{"compound": "bare, unpassivated (100) TiN", "system": "surface Ti atom (bonded to 5 N, and to Al of the adsorbate; 0.1 Å below the adsorbate-free surface's top heavy atom) beside the adsorbed product of the step AlMe3 → AlMe2* + Me*, coverage 0.86 per nm²", "method": "RPBE ΔSCF on r2SCAN+rVV10 geometries", "remark": "its lab check passed, but had no case like this; the program warned about the relaxation's electronic state; the product may have lower forms", "Ti 2p3/2 BE shift from the substrate signal [eV]": -0.11}